When LaY₃Sc₄O₁₂ (Pm) is calculated with r²SCAN, the Debye mean of the sound speeds is 4.58 km/s, the highest sound speed in any direction is 7.93 km/s, the lowest sound speed in any direction is 3.80 km/s, the acoustic impedance of a polycrystal is 38.8 MRayl and the least lattice thermal conductivity at 300 K by Cahill's model is 1.28 W/(m K). When In₂Ta₃S₆ (R32) is calculated with r²SCAN, the ratio of the second-greatest to the greatest of the three principal plasma energies is 1, the share of sunlight that a flat surface absorbs is 66 %, the transmittance of daylight through a film 200 nm thick is 1 %, the plasmonic quality −ε1/ε2 at 555 nm is 0.00, the reflectance at 555 nm is 29 % and the contrast of the reflectance between polarisations at 555 nm is 6 points. We ran r²SCAN on the (100) surface of KTaS5 (P21/c) and found that its surface energy is 0.10 J/m². When MgZnO2 (Pmc21) is calculated with r²SCAN, the lattice thermal conductivity along a at 300 K by the Boltzmann equation in r2SCAN is 38.48 W/(m K), the lattice thermal conductivity along b at 300 K by the Boltzmann equation in r2SCAN is 28.41 W/(m K), the lattice thermal conductivity along c at 300 K by the Boltzmann equation in r2SCAN is 32.38 W/(m K), the free path beyond which half of the heat is carried at 300 K by the Boltzmann equation in r2SCAN is 112.5 nm, the mean lattice thermal conductivity with one isotope of each element at 300 K by the Boltzmann equation in r2SCAN is 35.48 W/(m K) and the share of the heat-carrying phonons' scattering that is by four-phonon collisions at 300 K by the Boltzmann equation in r2SCAN is 6.0 %. We ran AMSET without the carriers' screening of phonons (r2SCAN's bands fitted to HSE06's, with spin-orbit coupling) on Al₂BiP (I-42d) and found that its share of polar phonons in the pure crystal's scattering of holes at 600 K is 88 %, its ratio of the best axis's peak power factor with holes at 600 K by AMSET to the worst axis's at that doping is 1.2, its peak power factor with holes at 600 K by AMSET along the best axis is 28.6 μW/(cm K²), its conductivity with 10¹⁹ holes per cm³ at 600 K by AMSET is 59 S/cm and its mobility with 10¹⁹ holes per cm³ at 600 K by AMSET is 37 cm²/(V s). When the (0 1 0) surface of Li₂SnS₃ (Cc) is calculated with r2SCAN+rVV10, the surface energy is 0.54 J/m². We ran HSE06 with spin-orbit coupling on In₂TeSe₄ (I4/m) and found that its density-of-states mass of the n side's electrons is 0.62 mₑ and its theoretical excess of its least direct gap over that gap is 0.14 eV. When Cu₂FeO₄ (Imma) is calculated with r2SCAN+U, the net moment is 0.00 μB per atom. We ran r²SCAN on LaCrSe₃ (Pnma) and found that its energy of formation is -1.60 eV per atom. When Ba2Y2Zn8O13 (P1) is calculated with r²SCAN, the bulk modulus is 109 GPa. We ran derived from displacements and Berry phases for the dielectric response (r2SCAN+U) on V₃MoO₆ (R3) and found that its mean frequency of the polar vibrations is 422 cm⁻¹. When MgBeSe2 (I-42d) is calculated with r2SCAN+rVV10, the density is 3.75 g/cm³, the energy above competing phases is 50 meV/atom and the cohesive energy is 3.93 eV/atom. When BiSb3Te6 (R3m) (temperature: 600, bands: hse06, doping: 19) is calculated with r2SCAN's bands fitted to HSE06's (with spin-orbit coupling), the band gap of the bands used, in HSE06 with spin-orbit coupling, negative for an overlap is 0.07 eV. We ran r²SCAN on YHf2N3 (I4/mmm) and found that its net moment is 0.00 μB per atom. When InSiS₃ (R-3) is calculated with r2SCAN+rVV10, the bulk modulus is 37 GPa. When AgCuIn₂Se₄ (I-4) is calculated with r2SCAN+rVV10, the volume is 25.8 Å³ per atom. When NiV₂O₆ (P-1) is calculated with Boltzmann equation in r2SCAN+U, the share of the lattice thermal conductivity that is tunnelling between modes at 300 K by the Boltzmann equation in r2SCAN+U is 9.20 % and the mean width of the phonons, as a share of their frequency, in r2SCAN+U at 300 K is 1.7 %. We ran r2SCANh, of the electrons alone, at long wavelengths on Ba₂Cu₂O₃ (C2/m) and found that its birefringence is 0.023 and its refractive index is 1.980. When the (21-30) surface of Hf₂Sn (P6₃/mmc) is calculated with r²SCAN, the surface energy is 1.50 J/m². We ran r²SCAN on the (210) surface of Ti2NbBi (P42/mmc) and found that its work function is 3.90 eV. When Na₂TiTeO₆ (R3) is calculated with r2SCANh, the volume is 12.2 Å³ per atom. When YZr (Pbcm) is calculated with r²SCAN, the bulk modulus is 54 GPa. When CdTl₂GePo₄ (I-42m) is calculated with HSE, the theoretical least direct gap is 0.32 eV and the theoretical band gap with spin-orbit coupling is 0.00 eV. We ran r²SCAN on the (112) surface of SrAg2Bi2 (P4/nmm) and found that its surface energy is 0.46 J/m². When Na₂In₃Ge (P3m1) is calculated with r²SCAN, the net moment is 0.00 μB per atom. We ran r²SCAN on BaMg2Sn2 (P4/nmm) and found that its energy of formation is -0.57 eV per atom. We ran r2SCAN+rVV10 on AlSe (P6₃/mmc) and found that its lattice thermal conductivity along a at 300 K by the Boltzmann equation in r2SCAN is 34.31 W/(m K), its lattice thermal conductivity along b at 300 K by the Boltzmann equation in r2SCAN is 34.31 W/(m K), its lattice thermal conductivity along c at 300 K by the Boltzmann equation in r2SCAN is 2.00 W/(m K), its free path beyond which half of the heat is carried at 300 K by the Boltzmann equation in r2SCAN is 96.9 nm, its mean lattice thermal conductivity with one isotope of each element at 300 K by the Boltzmann equation in r2SCAN is 27.02 W/(m K) and its share of the heat-carrying phonons' scattering that is by four-phonon collisions at 300 K by the Boltzmann equation in r2SCAN is 12.1 %. When CaLa2CoO6 (P21/c) (temperature: 300) is calculated with Boltzmann equation in PET-OMat, on a structure that the potential relaxed and DFT didn't (remark: without scattering by spins), the lattice thermal conductivity along b at 300 K by the Boltzmann equation in a learned potential is 2.51 W/(m K) and the lattice thermal conductivity along c at 300 K by the Boltzmann equation in a learned potential is 2.53 W/(m K). When Tm4NiAl (F-43m) is calculated with r²SCAN, the energy of formation is -0.38 eV per atom. When the (1 0 0) surface of Ba₃InAs₃ (Pnma) is calculated with r2SCAN+rVV10, the ionization potential is 2.84 eV. We ran r²SCAN on Ti₄GaC₃ MAX phase and found that its shear modulus is 149 GPa and its Young's modulus is 353 GPa. When Y₂AgTe (R-3m) (temperature: 300) is calculated with Boltzmann equation in r2SCAN, the mean width of the phonons, as a share of their frequency, at 300 K by the Boltzmann equation in r2SCAN is 3.00 % and the share of the lattice thermal conductivity that is tunnelling between modes at 300 K by the Boltzmann equation in r2SCAN is 5.71 %.